Simulation summary

Compound  Space group  System  Functional  Remark  Result
bilayer of H-MoSTe (Te-Mo-S from the bottom) on WSe2 midway between AbA BcB and AbA CaC stacking  -  sites lettered from the bottom, anions in capitals, strained to a common lattice  HSE06-D3(BJ) on r2SCAN+rVV10 geometries  not checked against measurements; sensitive to the layer spacing, which this method didn't relax  relative energy with respect to AbA BcB stacking 22.43 meV per unit cell
amorphous InGaZnO₄ quenched at 270 K/ps  -  O atom (bonded to 1 In and 2 Ga; to 2 In and 2 Ga without the defect; 3.28 Å from the defect) at interstitial H (charge -1; as a hydroxyl; nearest metals Zn at 2.4 Å, Ga at 2.4 Å, Ga at 2.5 Å, In at 2.7 Å and Zn at 2.7 Å)  DFT-r2SCAN  not checked against measurements; a learned potential made the glass; the structure isn't a minimum in HSE06; it may ionize in a larger cell; metals trap two of the electrons, and in HSE06 such forms are almost never as stable as charge +1; without the cell's charged background, about 0.2 eV higher per unit of positive charge; with the core hole its sign may differ  initial-state O 1s core-level binding energy shift relative to the O average in the defect-free film 0.17 eV; initial-state ΔBE(O 1s) vs. the same atom without the defect -0.05 eV
a-InZnO (In:Zn = 2:1)  -  O atom (bonded to 3 In; 3.70 Å from the defect) at an O vacancy holding one H (charge +1; as H on metal; the missing O was bonded to 4 In; nearest metals In at 2.1 Å, In at 2.2 Å, In at 2.6 Å, In at 3.0 Å and In at 3.5 Å)  DFT-r2SCAN  such values missed their lab check; a learned potential made the glass  ¹⁷O quadrupolar coupling constant C_Q 2.34 MHz; electric-field-gradient (EFG) asymmetry η 0.68
m-zirconium oxide  -  point defect Te_O, in its lowest form at each charge  DFT-r2SCAN  not checked against measurements  ΔV_rel (q = +2, EF = EV) 20.5 Å^3; relaxation volume (charge state +2, electron reservoir at the CBM) 20.8 Å^3; linear strain dependence of the formation energy under in-plane biaxial tension on (001), defect charge +2, Fermi level pinned at the valence band edge -286 meV/%; ∂E_form/∂ε for [100] uniaxial loading with free lateral relaxation, tensile strain positive, charge +2, Fermi energy at the VBM -133 meV/%
Li₃Pb  No. 225  r2SCAN structure  r2SCAN + spin-orbit coupling + Boltzmann transport with a constant mean free path  not checked against measurements  three-axis-averaged transverse orbital Δρ/ρ(0) at Bℓ = 100 T nm (ℓ the mean free path) 0.41 %; three-axis-averaged transverse orbital Δρ/ρ(0) at Bℓ = 1000 T nm (ℓ the mean free path) 20 %; orbital Δρ∥/ρ0 averaged over three axes at Bℓ = 100 T·nm 0.37 %; orbital Δρ∥/ρ0 averaged over three axes at Bℓ = 1000 T·nm 13 %
a-GaZnO (Ga:Zn = 1:2)  -  Zn atom (neighbours O at 1.87, 1.89 and 1.97 Å; nearest metal Zn at 2.87 Å; 1.81 Å from the defect) at an O vacancy (charge +1; the missing O was bonded to 1 Ga and 3 Zn; nearest metals Ga at 1.7 Å, Zn at 1.8 Å, Zn at 2.6 Å, Zn at 2.6 Å and Zn at 3.5 Å)  LAK on r2SCAN geometries  not checked against measurements; a learned potential made the glass; the isotropic part lacks core polarization; this form is never the stable one in HSE06  Fermi contact term a_iso for ⁶⁷Zn 30.7 MHz; principal value of A(⁶⁷Zn) with the smallest magnitude 21.1 MHz; ⁶⁷Zn hyperfine tensor eigenvalue of second-largest magnitude 25.5 MHz; ⁶⁷Zn hyperfine coupling Azz (largest-magnitude principal value) 45.7 MHz
zincblende AlN with 4.17% Cr cation substitution  -  stress-free, one quasi-random Al46Cr2N48 cell  r2SCAN+rVV10  -  Bader charge of Al (average) 2.49 e; Bader charge of Cr (average) 1.57 e; Bader charge of N (average) -2.45 e
α-gallia  -  point defect As_O, in the growth that favours it most, with chemical potentials relative to the elements of 0 eV for As and -2.85 eV for O  r2SCAN with HSE06 band edges  not checked against measurements  E_form at the VBM (q = +2) -0.08 eV; E_form at the VBM (q = +1) 2.29 eV; E_form at the VBM (q = 0) 5.69 eV; E_form at the VBM (q = -1) 9.03 eV
silicon dangling bond with two Si neighbors and one O neighbor, near the interface between Si(001) and HfO₂  -  0.4 Å into the Si from interface 1, the upper (001) face of Si against HfO2, total charge 0, reaction: Si-H → bare Si + H on a nearby anion  HSE06 + transition-state theory with a kT/h prefactor  one path at one site in one model; this method missed its lab check  decadic logarithm of the forward rate constant in 1/s, corrected for zero-point energy, at 125 °C -8.3; decadic logarithm of the forward rate constant in 1/s, corrected for zero-point energy, at 400 °C 0.6
SiF3CH3 adsorbed on W(110)  -  -  optB88-vdW//rev-vdW-DF2  the same calculation in rev-vdW-DF2 missed its lab check on binding energies  Gibbs adsorption energy within the harmonic approximation at 200 °C and 10 Pa 0.74 eV; Gibbs adsorption energy within the harmonic approximation at 300 °C and 10 Pa 0.96 eV; Gibbs adsorption energy within the harmonic approximation at 400 °C and 10 Pa 1.18 eV
cubic yttrium(III) oxide  No. 206  point defect Si_Y, in its lowest form at each charge  DFT-r2SCAN  not checked against measurements  ΔV_rel (q = +2, EF = EV) -10.2 Å^3; relaxation volume (charge state +2, electron reservoir at the CBM) -1.5 Å^3
gas-phase reaction of RhCl₃ with SiH₄ giving the oxidative-addition product RhH(SiH₃)Cl₃  -  -  ωB97X-D3(BJ)  a ground state's spin is unsure  TS entropy at 298 K and 1 bar relative to separated reactants (singlet pathway, step 2 of 2) -157.1 J/(mol K); zero-point vibrational energy (ZPVE) of the transition state relative to the separated reactants for singlet step 2 of 2 7.7 kJ/mol
amorphous HfO₂ film surface with an areal OH density of 6.7/nm²  -  reaction [C6H5N]H* + Hf(NMe2)4 → [C6H5N]Hf(NMe2)3* + HNMe2 (Hf(NMe2)4 = tetrakis(dimethylamido)hafnium) at a full inhibitor layer of aniline (bound by aniline + OH* → C6H6N* + H2O; 4.2 per nm²), 1.19 nm² cell, gas at 10 Pa  transition-state theory on HSE06-D3(BJ)//r2SCAN+rVV10  not checked against measurements; a higher saddle may lie on the way; an unconfirmed saddle; one patch of a glass that a learned potential made; with estimated vibrations  log10 of the net rate per site in s⁻¹ at 150 °C, for this reaction in the absence of competing ones -20.3; log10 of the net rate per site in s⁻¹ at 250 °C, for this reaction in the absence of competing ones -17.6; log10 of the net rate per site in s⁻¹ at 350 °C, for this reaction in the absence of competing ones -15.8
Langmuir–Hinshelwood step cyclo[C(CHCH)CH(O)CHCHCHCH](a) + O(a) → cyclo[C(CHC)CH(O)CHCHCHCH](a) + OH(a) over Ru(101̄5)  -  -  harmonic transition-state theory on rev-vdW-DF2  this method missed its lab check on barriers  log10 of the forward rate coefficient in s⁻¹ per surface site at 200 °C, for unit coverages of the reactants -1.2; log10 of the forward rate coefficient in s⁻¹ per surface site at 300 °C, for unit coverages of the reactants 1.3; log10 of the forward rate coefficient in s⁻¹ per surface site at 400 °C, for unit coverages of the reactants 3.0; log10 of the reverse reaction rate per site in s⁻¹ at unit coverages and 300 °C -2.1
amorphous SiO₂ slab with 4.1 Si-bound CH₃ groups per nm² of surface  -  etch step (*O)3Si(CH3) + HCl(g) → (*O)2SiCl(CH3) + *OH (HCl breaking the Si-O back bond), at the Si that starts bonded to O at 1.62, O at 1.64, O at 1.67 and C at 1.85 Å, whose 1.62 Å bond breaks, 1.45 nm² cell  RPBE//r2SCAN+rVV10  r2SCAN+rVV10 missed its lab check on barriers; a higher saddle may lie on the way; may include the release of crowding strain; one patch of a glass that a learned potential made; one site of one small amorphous model; the saddle covers only part of the step  activation energy from the adsorbed state 1.29 eV; ΔE‡ measured from the separated reactants 1.25 eV; back-reaction barrier 0.51 eV
the gas-phase reaction Hf(CH3O)(MeCp)2(CH3) + SiH3NHSiH3 → Hf(N(SiH3)2)(CH3O)(MeCp)(CH3) + MeCpH  -  second reactant: a molecular model of an imide bridge; surface modeled: silicon nitride; MeCpH: 1-methylcyclopentadiene  r2SCAN-D4//ωB97X-D3(BJ)  not checked against measurements  reaction enthalpy ΔHr (298 K) 35.5 kJ/mol